Simulation summary

Compound, Symmetry, Method, Static refractive index n(0), ε_inf, Optical constant n at 589 nm, Birefringence Δn at long wavelengths, 589 nm birefringence, Abbe number
FeP3O9, P-1, r2SCAN+U shifted to the HSE06 gap, 1.69, 2.86, 1.72, 0.097, 0.125, 25